{"formula": "MgO", "sg": "Fm-3m", "case": "Li on Mg's site next to a vacancy of O, charge 0, spin 1/2, about C4v symmetry, nucleus: O with 6 Mg at 2.09 to 2.13 Å, 2.09 Å from the atom with the most spin, mean of 4 alike", "xc": "hybrid DFT (HSE06)", "oxygen-17 hyperfine interaction tensor eigenvalue closest to zero [MHz]": -15.0, "oxygen-17 hyperfine interaction tensor eigenvalue with the middle absolute value [MHz]": -15.0, "¹⁷O A-tensor eigenvalue of largest magnitude [MHz]": -24.9, "core spin-polarisation contribution to A_iso(¹⁷O) [MHz]": 2.34}